[r2SCAN meta-GGA] Ba2Ag2TeSeF2 (P4mm, #99): electron band mass = 0.35 m₀
[r²SCAN+rVV10] Cs2P2Se6 (Immm): calculated lowest direct bandgap = 1.19 eV
[r²SCAN+rVV10] AgSn2Te4 (R-3m, #166): average net Bader charge per Ag atom = 0.18 e, average net Bader charge per Sn atom = 0.78 e, average net Bader charge per Te atom = -0.44 e
[r2SCAN meta-GGA] VFe3As4 (Pm, #6): first-neighbor distance r(Fe–As) = 2.36 Å, first-neighbor distance r(V–As) = 2.44 Å
[r²SCAN+rVV10] Y8SbP3Te4 (R-3m, #166), 121Sb Mössbauer spectrum: Sb Mössbauer isomer shift with respect to InSb = 1.65 mm/s, Sb quadrupole interaction eQV_zz = -0.42 mm/s, electric field gradient V_zz at Sb = 0.95 ×10²¹ V/m², (V_xx − V_yy)/V_zz at the Sb site = 0.00
[r²SCAN+U] CsMnGaF6 (Imma, #74): formation energy relative to the convex hull = 7 meV atom⁻¹, D_calc = 4.26 g/cc
[r2SCAN meta-GGA] ThCo2As2 (P4/nmm, #129): shear modulus = 80.7 GPa, Young's modulus = 207 GPa, Poisson's coefficient ν = 0.28, D_calc = 10.2 g/cc, hydrostatic bulk modulus = 158 GPa, A_U = 0.10
[r2SCAN meta-GGA] AgTi3S6 (R-3, #148): width of the photon-energy range with hyperbolic dispersion = 0.09 eV, absorptive part ε_2 of the interband dielectric function averaged from 800 to 2500 nm = 6.0
[r2SCAN meta-GGA] WMn3B4 (Pm): average net Bader charge per W atom = 0.85 e, average net Bader charge per Mn atom = 0.72 e, average net Bader charge per B atom = -0.75 e
[r²SCAN+rVV10] Hg3Cd3Sb2Br6 (P-3m1, #164): average atomic basin volume of mercury from Bader analysis = 29.5 Å³, average atomic basin volume of cadmium from Bader analysis = 21.2 Å³, average atomic basin volume of antimony from Bader analysis = 32.4 Å³, average atomic basin volume of bromine from Bader analysis = 35.7 Å³
[r2SCAN meta-GGA] CaSc3Ag4 (P4/mmm, #123): average net Bader charge per Ca atom = 1.33 e, average net Bader charge per Sc atom = 1.52 e, average net Bader charge per Ag atom = -1.48 e
[HSE06 hybrid DFT] C16H34Cu2N8O2PtS4 (P-1): calculated lowest direct bandgap = 3.21 eV, calculated band gap in the presence of spin-orbit coupling = 3.19 eV
[r2SCAN meta-GGA] CoZr6Cl15 (Im-3m, #229): B/G = 1.56, compressional wave velocity = 4.18 km s⁻¹, transverse wave speed c_T = 2.46 km s⁻¹, average elastic wave velocity v_m = 2.72 km s⁻¹, Debye characteristic temperature = 279 K, κ_L,min = 0.60 W m⁻¹ K⁻¹
[r²SCAN shifted to the HSE06 gap] Pb2(OH)2BrCl (Cm, #8): photon energy at which the direct absorption coefficient reaches 1 μm⁻¹ = 3.61 eV, calculated energy difference ΔE (absorption onset minus band gap) = 0.02 eV, photon energy at which the direct absorption coefficient reaches 10 μm⁻¹ = 4.50 eV, direct optical absorption coefficient α at λ = 589 nm = 0.00 per μm, theoretical maximum power conversion efficiency of a 0.5 μm thick solar cell from direct absorption = 0.8 %
[r2SCAN meta-GGA] Y4As3S (I4/mmm, #139): ΔH_f = -2.0 eV/atom
[r2SCAN meta-GGA] BaPdCm2O5 (P4/mbm, #127): hole effective mass in the ab plane = 1.6 m₀